Simulation summary

PBEsol run on Ba9SrTi10O30 [P4] finished: heat of formation = -3.22 eV atom⁻¹
B3LYP run on hexagonal La2O2S [P-3m1] finished: calculated minimum direct energy gap = 4.74 eV